Simulation summary

With TASK, we obtain for interstitial H near the GeO2/Ge(001) interface (4.2 Å into the Ge from interface 1, bonded to 2 Ge at charge +1, bonded to 1 Ge at charge -1) (remark: one site in one model; a metastable level in HSE06; the same calculation in HSE06 missed its lab check) a +1/0 trap level above the germanium valence band edge of 0.21 eV.